According to HSE, Ta2NbAsP2 (space group Cc, No. 9) (remark: doubtful: it includes the strain energy of another functional's geometry) has an energy relative to the composition-weighted average of Nb3AsP2 and Ta3AsP2 in their Fdd2 forms of -1.753 meV per atom.